## an adatom of Ti on the Se face on free-standing monolayer WSSe (Janus 2H)
dielectric-dependent range-separated hybrid r2SCAN results
remark: the same atoms are lower as another defect; such values missed their lab check
(1+/0) thermodynamic transition level above the valence band edge: 1.48 eV
(1+/0) thermodynamic transition level below the conduction band edge: 1.29 eV
vacuum-referenced (+1/0) charge transition level: -4.64 eV

## periclase (magnesium monoxide), interstitial N
DD-RSH-CAM results
remark: a lower state may be missing; the host's gap may be too wide; this method missed its lab check
(1+/0) thermodynamic transition level above the valence band edge: 3.79 eV
(1+/0) thermodynamic transition level below the conduction band edge: 4.73 eV
(0/1-) thermodynamic transition level above the valence band edge: 5.32 eV
(0/1-) thermodynamic transition level below the conduction band edge: 3.20 eV